DFT results

When TiTa6Mo5 (space group Cmmm) is calculated with r2SCAN, the resistivity times mean free path along worst axis is 11.2 ×10⁻¹⁶ Ω m² and the spin polarisation of current is 3 %. When hexagonal PtCo3Sc2 (space group P63/mmc) is calculated with r2SCAN, the resistivity times mean free path along worst axis is 20.5 ×10⁻¹⁶ Ω m² and the spin polarisation of current is 18 %. We ran r2SCAN on tetragonal Fe2GdSi2 (space group I4/mmm) and found that its resistivity times mean free path along worst axis is 24.2 ×10⁻¹⁶ Ω m² and its spin polarisation of current is 82 %. When rhombohedral SnAu4P10 (space group R3m) is calculated with r2SCAN, the resistivity times mean free path along worst axis is 337 ×10⁻¹⁶ Ω m². When orthorhombic Zn2CaSr (space group Amm2) is calculated with r2SCAN, the resistivity times mean free path along worst axis is 29.2 ×10⁻¹⁶ Ω m². When orthorhombic In2PtMg8 (space group Immm) is calculated with r2SCAN, the resistivity times mean free path along worst axis is 17.2 ×10⁻¹⁶ Ω m². We ran r2SCAN on rhombohedral Au2AgPtBa6 (space group R3) and found that its resistivity times mean free path along worst axis is 51.2 ×10⁻¹⁶ Ω m². When hexagonal GaInV4N2 (space group P-6m2) is calculated with r2SCAN, the resistivity times mean free path along worst axis is 170 ×10⁻¹⁶ Ω m².